Computed values

According to r2SCAN+D3(BJ)-ATM, a Cl substitutional on O in rhombohedral LaCuO<sub>3</sub> (1 in every 24 substituted) (remark: doubtful) has a ΔE<sub>sub</sub> of 2.1 eV.
According to HISS, a neutral Pt vacancy (site 2 of 2) in K3 O4 Pt2 [Cmcm, No. 63] (36-atom supercell) (remark: doubtful: the average over energy may be far from the value at the Fermi level itself, and can even change the other way) has a DOS near E<sub>F</sub> (about ±0.4 eV) of 0.146 states/eV per atom.
At the HISS level, the Ir1 P1 Te1 (001) surface [P2<sub>1</sub>3, No. 198] (12.0-Å-thick slab) shows an ionization energy of 5.5 eV.
At the optB88-vdW level, Cu4 Ga6 La1 [P-6m2, No. 187] shows a DOS near E<sub>F</sub> (about ±0.4 eV) of 0.324 states/eV per atom.
At the PBEsol level, an As substitutional on Se in F2 Mn2 O1 Se2 Sr2 [I4/mmm, No. 139] (1 in every 8 substituted) shows a ΔE<sub>sub</sub> of 1.1 eV.
According to r2SCAN+D3(BJ), Nb substituting for Sn (site 1 of 2) in HfSn2PtSe8 [P3m1] (1 in 6) has a length of lattice vector a of 3.775 Å, a unit cell dimension c of 23.91 Å, a mean dopant-site bond length (CN = 6) of 2.607 Å and a volume change per atom of -0.668 %.
According to HISS, the Cu1 Ga2 Sc2 (010) surface [C2/m, No. 12] (8.2-Å-thick slab) has a DOS near E<sub>F</sub> (about ±0.2 eV) of 0.433 states/eV per atom.
At the HLE17 level, a sheet of ZnMoF6 [C2/m] (1 layer) shows a largest on-site spin moment of 1.795 Bohr magnetons.
According to PBEsol, Ag2 Cu1 Sn1 Te4 [I-42m, No. 121] has a lowest zone-center optical phonon frequency (negative if imaginary) of 43.30 cm-1.
According to HSE06, C6 Hf1 Nb7 Si2 [P3m1, No. 156] has an enthalpy of formation of -0.7 eV per atom.
According to r2SCAN, a Li substitutional on W in alpha-WO<sub>3</sub> [P4/nmm, No. 129] (1 in every 8 substituted) has a total magnetization of the cell of 1 Bohr magnetons.
At the HSE06 level, Ni1 P1 Rh1 [P-62m, No. 189] shows a calculated band gap of 0.0 eV.
At the HSEsol level, the Cd1 O4 Zn3 (100) surface [I-42m, No. 121] (7.0-Å-thick slab) shows an electron affinity (EA) of 6.0 eV.
At the r2SCAN level, Cs1 H2 I1 [Pmmn, No. 59] shows a length of lattice vector a of 5.499 Å, a lattice parameter b of 5.688 Å, a unit cell dimension c of 8.088 Å, a density of 3.437 g cm⁻³, a nearest-neighbor distance averaged over all atoms of 1.979 Å and a shortest interatomic distance d<sub>min</sub> of 0.746 Å.
According to r2SCAN, Hg2 Yb1 [P6/mmm, No. 191] (remark: doubtful) has a unit cell dimension c of 3.501 Å.
According to r2SCAN+SOC, Li substituting for W in WAl5 [P6322] (1 in 8) (remark: doubtful) has a ΔE<sub>sub</sub> of 1.7 eV.